Computed values

trigonal SnNb$_3$C$_2$Ge$_2$ (P3m1) by LDA → ΔE$_f$ 0.46 eV atom⁻¹
ScBN2 (Amm2) by rev-vdW-DF2 → ΔE$_f$ -0.98 eV atom⁻¹
trigonal SnZrSe$_4$ (P$\bar{3}$m1) by LDA → ΔE$_f$ -0.85 eV atom⁻¹
monoclinic IrPt$_2$NiSi$_4$ (Pm) by PBEsol → ΔE$_f$ -0.72 eV atom⁻¹
hexagonal GeC (P6$_3$/mmc) by PET-OMat-S (machine-learned potential) (remark: doubtful: it includes the strain energy of another functional's geometry) → ΔE$_f$ 0.81 eV atom⁻¹
trigonal HfSi$_5$C$_6$ (P3m1) by SevenNet-0 (machine-learned potential) → ΔE$_f$ -0.22 eV atom⁻¹
TiBiO3 (Pm-3m) by LAK (remark: doubtful: it includes the strain energy of another functional's geometry) → ΔE$_f$ -2.16 eV atom⁻¹
HfWTi2O8 (Cm) by r²SCAN → ΔE$_f$ -3.03 eV atom⁻¹
rhombohedral La$_2$TiScO$_6$ (R$\bar{3}$) by PBE (remark: doubtful: it includes the strain energy of another functional's geometry) → ΔE$_f$ -3.29 eV atom⁻¹
orthorhombic In$_3$GaN$_3$As (Amm2) by PBE → ΔE$_f$ 0.05 eV atom⁻¹
rhombohedral NaBiSSe (R3m) by revPBE+D3(BJ) (remark: doubtful: it includes the strain energy of another functional's geometry) → ΔE$_f$ -0.86 eV atom⁻¹
hexagonal Ag$_8$CrO$_6$ (P6$_3$cm) by PBE+U → ΔE$_f$ -0.55 eV atom⁻¹
CsSrI3 (Pm-3m) by SevenNet-0+D3(BJ) (machine-learned potential) → ΔE$_f$ -1.93 eV atom⁻¹
rhombohedral Cu$_2$SSe (R$\bar{3}$m) by PBEsol → ΔE$_f$ -0.12 eV atom⁻¹
tetragonal Pb$_2$SnGe (P$\bar{4}$m2) by PBEsol → ΔE$_f$ 0.25 eV atom⁻¹
monoclinic Ta$_2$As$_3$ (C2/m) by SevenNet-l3i5 (machine-learned potential) → ΔE$_f$ -0.45 eV atom⁻¹